DFT (r2SCAN) predicts that NiAs-type TiTe has a crystal density of 6.82 g/cm^3, a signed distance to the hull of all other phases (positive above) of 132 meV atom⁻¹, a cohesive energy (E$_{coh}$) of 4.16 eV/atom and a density of states at the Fermi level of 0.75 per eV per atom.

r²SCAN+rVV10 gives KPS$_3$ (R3m) a crystal density of 1.98 g/cm^3, a signed distance to the hull of all other phases (positive above) of 61 meV atom⁻¹ and a cohesive energy (E$_{coh}$) of 3.46 eV/atom.

DFT (r2SCAN) gives Na5CuO2S (P4/mmm) a crystal density of 2.43 g/cm^3, a signed distance to the hull of all other phases (positive above) of -14 meV atom⁻¹ and a cohesive energy (E$_{coh}$) of 3.26 eV/atom.

DFT-PBE gives RuCrP (P$\bar{6}$2m) a crystal density of 7.73 g/cm^3, a signed distance to the hull of all other phases (positive above) of 44 meV atom⁻¹, a cohesive energy (E$_{coh}$) of 5.24 eV/atom and a density of states at the Fermi level of 0.53 per eV per atom.

DFT (r2SCAN) gives PaScRu2 (Fm-3m) a crystal density of 10.82 g/cm^3, a signed distance to the hull of all other phases (positive above) of 138 meV atom⁻¹, a cohesive energy (E$_{coh}$) of 6.29 eV/atom and a density of states at the Fermi level of 0.83 per eV per atom.

DFT (r2SCAN) gives SnAgTe$_2$ (R$\bar{3}$m) a crystal density of 7.21 g/cm^3, a signed distance to the hull of all other phases (positive above) of -9 meV atom⁻¹ and a density of states at the Fermi level of 0.24 per eV per atom.

DFT (r2SCAN) predicts that Cu$_2$SiO$_4$ (I4$_1$/amd) has a crystal density of 4.94 g/cm^3, a signed distance to the hull of all other phases (positive above) of 70 meV atom⁻¹ and a cohesive energy (E$_{coh}$) of 5.06 eV/atom.

DFT-PBE predicts that MgCuAlAs2 (P3m1) has a crystal density of 4.62 g/cm^3, a signed distance to the hull of all other phases (positive above) of 87 meV atom⁻¹, a cohesive energy (E$_{coh}$) of 3.20 eV/atom and a density of states at the Fermi level of 0.14 per eV per atom.

r²SCAN+rVV10 gives TlAuP (C2/m) a crystal density of 10.32 g/cm^3, a signed distance to the hull of all other phases (positive above) of 75 meV atom⁻¹, a cohesive energy (E$_{coh}$) of 3.31 eV/atom and a density of states at the Fermi level of 0.13 per eV per atom.

DFT (r2SCAN) gives BaK$_4$S$_3$ (R$\bar{3}$m) a crystal density of 2.46 g/cm^3, a signed distance to the hull of all other phases (positive above) of 41 meV atom⁻¹ and a cohesive energy (E$_{coh}$) of 3.30 eV/atom.

DFT-PBE gives Nb3NiB3 (Cmcm) a crystal density of 7.76 g/cm^3, a signed distance to the hull of all other phases (positive above) of 18 meV atom⁻¹, a cohesive energy (E$_{coh}$) of 7.04 eV/atom and a density of states at the Fermi level of 0.51 per eV per atom.

r²SCAN+rVV10 predicts that Zr2IBr3 (P-6m2) has a crystal density of 5.76 g/cm^3, a signed distance to the hull of all other phases (positive above) of 28 meV atom⁻¹ and a cohesive energy (E$_{coh}$) of 4.35 eV/atom.

DFT (r2SCAN) predicts that Bi$_4$Pd$_3$Sm$_3$ (I$\bar{4}$3d) has a crystal density of 10.56 g/cm^3, a signed distance to the hull of all other phases (positive above) of 98 meV atom⁻¹ and a density of states at the Fermi level of 0.66 per eV per atom.

r²SCAN+U gives Fe3O4F (C2) a crystal density of 4.97 g/cm^3 and a signed distance to the hull of all other phases (positive above) of 67 meV atom⁻¹.

r²SCAN+rVV10 predicts that SnBa$_4$I$_5$ (C2/m) has a crystal density of 5.15 g/cm^3, a signed distance to the hull of all other phases (positive above) of 95 meV atom⁻¹ and a cohesive energy (E$_{coh}$) of 3.65 eV/atom.

DFT (r2SCAN) predicts that HgFeF6 (P-1) has a crystal density of 5.51 g/cm^3, a signed distance to the hull of all other phases (positive above) of -20 meV atom⁻¹ and a cohesive energy (E$_{coh}$) of 3.30 eV/atom.

r²SCAN+rVV10 predicts that IrCu$_2$O$_3$ (C2/m) has a crystal density of 8.74 g/cm^3, a signed distance to the hull of all other phases (positive above) of 126 meV atom⁻¹, a cohesive energy (E$_{coh}$) of 4.72 eV/atom and a density of states at the Fermi level of 0.30 per eV per atom.

DFT-PBE gives D024 Pt$_3$Hf (P6$_3$/mmc) (spin polarization neglected) a crystal density of 19.28 g/cm^3, a cohesive energy (E$_{coh}$) of 6.83 eV/atom and a density of states at the Fermi level of 0.09 per eV per atom.

DFT (r2SCAN) predicts that TaRbF$_6$ (R$\bar{3}$) has a crystal density of 4.86 g/cm^3, a signed distance to the hull of all other phases (positive above) of -58 meV atom⁻¹ and a cohesive energy (E$_{coh}$) of 5.27 eV/atom.

r²SCAN+U predicts that hollandite-type Cr$_4$KO$_8$ has a crystal density of 4.43 g/cm^3, a signed distance to the hull of all other phases (positive above) of 8 meV atom⁻¹ and a density of states at the Fermi level of 0.22 per eV per atom.

DFT-PBE gives Sc2PdPt3Al2 (Pn-3m) a crystal density of 10.65 g/cm^3, a cohesive energy (E$_{coh}$) of 5.51 eV/atom and a density of states at the Fermi level of 0.47 per eV per atom.

DFT (r2SCAN) predicts that ThSbN (P4/nmm) has a crystal density of 8.61 g/cm^3, a signed distance to the hull of all other phases (positive above) of -8 meV atom⁻¹, a cohesive energy (E$_{coh}$) of 5.90 eV/atom and a density of states at the Fermi level of 0.18 per eV per atom.

r²SCAN+U gives CrBrCl (I4$_1$md) a crystal density of 3.53 g/cm^3 and a signed distance to the hull of all other phases (positive above) of 6 meV atom⁻¹.

r²SCAN+rVV10 gives ReP2H8Br6 (Fm-3m) a crystal density of 3.84 g/cm^3, a signed distance to the hull of all other phases (positive above) of -9 meV atom⁻¹ and a cohesive energy (E$_{coh}$) of 2.81 eV/atom.

DFT (r2SCAN) predicts that InCu$_2$TlS$_4$ (I$\bar{4}$) has a crystal density of 5.48 g/cm^3, a cohesive energy (E$_{coh}$) of 3.49 eV/atom and a density of states at the Fermi level of 0.008 per eV per atom.

r²SCAN+rVV10 predicts that PtAcSb (P2$_1$3) has a crystal density of 10.49 g/cm^3, a cohesive energy (E$_{coh}$) of 5.44 eV/atom and a density of states at the Fermi level of 0.008 per eV per atom.

DFT-PBE gives HgPdCa$_2$ (Fm$\bar{3}$m) a crystal density of 6.50 g/cm^3, a signed distance to the hull of all other phases (positive above) of 47 meV atom⁻¹, a cohesive energy (E$_{coh}$) of 2.50 eV/atom and a density of states at the Fermi level of 0.75 per eV per atom.

r²SCAN+rVV10 predicts that Pt$_2$CsSe$_3$ (R$\bar{3}$m) has a crystal density of 7.54 g/cm^3, a signed distance to the hull of all other phases (positive above) of -33 meV atom⁻¹ and a cohesive energy (E$_{coh}$) of 4.28 eV/atom.

DFT (r2SCAN) predicts that CaO$_4$ (I4/mcm) has a crystal density of 2.68 g/cm^3 and a cohesive energy (E$_{coh}$) of 3.89 eV/atom.

DFT (r2SCAN) predicts that Pd$_3$Cs$_2$F$_{12}$ (P$\bar{4}$m2) has a crystal density of 4.47 g/cm^3, a cohesive energy (E$_{coh}$) of 3.22 eV/atom and a density of states at the Fermi level of 0.361 per eV per atom.

DFT (r2SCAN) gives PdCuBa$_2$O$_4$ (P2$_1$/m) a crystal density of 6.24 g/cm^3, a signed distance to the hull of all other phases (positive above) of 30 meV atom⁻¹ and a cohesive energy (E$_{coh}$) of 4.74 eV/atom.

DFT (r2SCAN) predicts that Ga$_3$Ni (P$\bar{3}$m1) has a crystal density of 6.97 g/cm^3, a cohesive energy (E$_{coh}$) of 3.51 eV/atom and a density of states at the Fermi level of 0.37 per eV per atom.